Simulation summary

[PBEsol] CdZnSe2 (11-20) surface [#156], 10.3-Å-thick slab: ionisation energy = 5.72 eV
[PBE+D3(BJ)] WMo3S7Se [#156], neutral antisite S on the W sublattice (SW), vs. pure elements, 48 atoms/cell: E_f = 5.61 eV
[LDA] CuNi3Sn2, film, in (001) orientation,, film thickness ca. 13 Å, Miller indices {001} in the underlying tetragonal lattice, Al substitution at the outermost Sn positions: theoretical VBM–CBM gap = 0.00 eV
[PBEsol] TiNiGe [Pnma], (010) surface, 7.4 Å film: mean nearest-neighbor separation = 2.378 angstrom, film thickness (nucleus to nucleus) = 6.033 angstrom, minimum interatomic distance = 2.306 angstrom